Simulation summary

LiAlS2 in R-3m / SCAN (remark: doubtful: it includes the strain energy of another functional's geometry) / formation energy: -1.45 eV per atom
tetragonal Hg4MgS3Te2 in No. 119 / DFT-r2SCAN (remark: without LO-TO splitting) / highest zone-center phonon frequency: 292 cm⁻¹